DFT results

According to r2SCAN+rVV10, a gain peak (mostly the O-H stretch of OH bonded to Hf and Si) in the infrared difference spectrum (after less before, reacting groups only, field normal to the surface, 20 cm-1 line width) of the step La-O-H* + HfCl4 → La-O-HfCl3* + HCl (earlier: LaCp3 binds at O-H and loses Cp as CpH, then H2O replaces the grafted group's Cp with OH, releasing CpH (twice)) on alpha-cristobalite SiO2 (101) surface carrying 4.9 × 10¹⁴ single silanols/cm² (cell area 1.6 nm²) (remark: not checked against measurements; other bonds also changed, which the equation doesn't show; the product may have lower forms) has a ΔIIR gained per cell (equal-height single line) of 8.5 km/mol.

According to rev-vdW-DF2, SiF2CH3/C54-TiSi2(131) (Si/Ti-terminated, axis convention a < b < c) (remark: this method missed its lab check) has a ΔE_form (ref. CH4(g), SiH4(g), HF(g), H2(g)) of -3.69 eV.

According to HSE06, Ir substituting for Hf in baddeleyite-type HfO2 (charge 0, spin 1/2, about C1 symmetry, nucleus: O with 1 Ir at 2.13 Å and 3 Hf at 2.17 to 2.32 Å, 2.13 Å from the atom with the most spin) has a ¹⁷O A_iso of -6.07 MHz, a ¹⁷O anisotropic hfi parameter (A∥ − a)/2 of -3.41 MHz, a ¹⁷O quadrupole coupling constant of -4.21 MHz, a ηQ of 0.22, an atomic spin population (Voronoi partitioning) of 0.017 electrons and a PAW-sphere s spin population of the atom of 0.001 electrons.

At the PBEsol on HSE06 geometries level, a pair made of Te substituting for P and a P vacancy defect in cubic GaP (charge +1, spin 1/2, about C1 symmetry, nucleus: Ga with 3 P at 2.36 to 2.44 Å and 1 Ga at 2.70 Å, 3.74 Å from the atom with the most spin) (remark: this charge is never the stable one) shows an atomic spin population (Voronoi partitioning) of 0.053 electrons.

According to RPBE, IrSi in Pnma (MnP-type, b < a < c, (001)[010] shear, all other stress components relaxed) has a τ_true at shear strain γ = 14% of 12.1 GPa.

At the HISS level, Re substituting for Sn in rutile SnO2 in P4_2/mnm (total magnetization (μB): 0 for q = +3, 1 for q = +2) (remark: such values missed their lab check) shows an emission linewidth at 0 K for electron capture by the +3 charge state of 0.52 eV.

According to r2SCAN+rVV10, the reaction BCl3(g) + H* → BCl2* + HCl(g) (exchange with a surface group; the two bonds swap partners) at a surface Sn atom next to Ge on H/Ge(001)-(2×1) (2.56 nm² surface cell) has a B-Sn bond length of the newly formed bond in the product of 2.25 Å.

According to HSE06, Si substituting for Sr in Aurivillius-phase SrBi2Ta2O9 in Cmc2_1 (remark: the host's gap is unsure) has a transition level ε(0/2+) measured from the VBM of 3.51 eV and a transition level ε(0/2+) measured down from the CBM of 0.25 eV.